Computed values

| formula | system | method | remark | log10 of the probability of reaction per impinging gas molecule at 300 °C, provided the layer does not block it |
|---|---|---|---|---|
| bond-breaking step MoF$_6$* → MoF$_5$* + F* on hydrogen-precovered molybdenum (110), 5.3 H nm⁻² | A = 1.12 nm² | harmonic transition-state theory on RPBE//rev-vdW-DF2 | any barrier to entering the layer is left out; DFT didn't follow the whole path; the saddle is mainly another motion than the bond's breaking; may be too fast, as any rise to the separated fragments isn't counted; further bonds break past the saddle | 0.0 |